Calculated properties

[DFT-r2SCAN] NbMoTi₂Si₄ (No. 25): cell volume per atom = 14.9 A^3/atom
[DFT-PBE] CaMgPt₃O₈ (No. 160): cell volume per atom = 12.8 A^3/atom
[PET-MAD-S 1.6 (machine-learned potential)] AgZn2InSe4 (Pm), -3.6% biaxial strain in the (001) plane: cell volume per atom = 24.5 A^3/atom
[DFT-PBEsol] Al₄Sb₃As (No. 38): cell volume per atom = 27.5 A^3/atom